DFT results

According to r2SCAN-L, CoPtW in Imm2, orthorhombic has a calculated VBM–CBM gap of 0.00 eV.
At the PBEsol+D4 level, the (110) surface of AmP in Fm-3m (6.0 Å film) shows a magnetic moment of 3.03 μB per atom.